Simulation summary

compound; space group; case; theory; result
Hf7Pb2O16; R-3, rhombohedral; +3.6% shear strain between [1-100] and [0001]; DFT-PBEsol; electron effective mass 0.76 electron masses
Zn2Pd2Co2ZrHf; P-4m2, tetragonal; -; DFT-HSE06; density of states within about 0.2 eV of the Fermi level 0.426 states/eV per atom
Pb2SeTe; R-3m; -; GFN1-xTB (tight binding); energy relative to the P4/mmm order -55.50 meV/atom
C14H10N4O4; P-1; -1.6% uniaxial strain along [100]; rVV10; "energy relative to the unstrained cell 0.074 meV/atom; uniaxial stress, positive in tension -0.176 GPa"
NiIr2; P-3m1, trigonal; -; DFT-PBEsol; "density of states within about 0.2 eV of the Fermi level 1.319 states/eV per atom; mean Fermi velocity 3.836 10⁵ m/s"
Ga2Al2CoFe2; Fmmm, orthorhombic; -3% biaxial strain in the (001) plane; PET-OMAD-S (machine-learned potential); "energy relative to the unstrained cell 29.38 meV/atom; mean in-plane stress, positive in tension -12.98 GPa"
CdSr3O4; Pm-3m, cubic; -; DFT-HSE06; formation energy -2.34 eV per atom
Co3AsO8; R-3m, rhombohedral; at 20 GPa; DFT-PBEsol; "density of states within about 0.4 eV of the Fermi level 0.660 states/eV per atom; spin polarisation near the Fermi level -65.66 %; largest spin moment on one atom 0.535 μB"
YBa4SbS8; Cmmm, orthorhombic; -; DFT-PBEsol; calculated smallest direct gap 0.409 eV
Zr2Te; Cmcm; +1.5% biaxial strain in the (010) plane; MACE-MPA-0 (machine-learned potential); "energy relative to the unstrained cell 4.921 meV/atom; mean in-plane stress, positive in tension 2.345 GPa"
Fe5GaSn2; P4/mmm; -; SevenNet-0 (machine-learned potential); formation energy 0.06 eV per atom
Ag4Si3; I4mm; -; DFT-PBEsol; volume 15.9 Å³ per atom